Calculated properties

Calculations on HgPb2SnS4 [C2/m] with DFT (r2SCAN) (remark: without LO-TO splitting) yield a top zone-centre optical mode of 237 cm-1. Calculations on 4H hexagonal metallic silver (-3% axial strain along [0001] at fixed cross-section) with DFT (r2SCAN) yield a mean density of states in a window of roughly ±0.2 eV centred on EF of 0.261 states/eV per atom and an avg. Fermi velocity vF of 14.30 10⁵ m/s.